Computed values

Formula; Case; Theory; Remark; Shortest bond from adsorbate N to surface Hf [Å]; Shortest bond from adsorbate Hf to surface O [Å]; Largest change in Hf-N bond length on adsorption [Å]; Largest change in C-N bond length on adsorption [Å]
Hf(NEtMe)4 adsorbed on hydroxylated monoclinic HfO2(-111), with 2.3 terminal OH, 2.3 bridging OH and 2.3 H2O per nm²; coverage 0.76 per nm², intact; r²SCAN+rVV10; "at best metastable, as a reacted form is lower in r2SCAN+rVV10; a bond of the surface opens"; 2.48; 2.37; 0.242; 0.051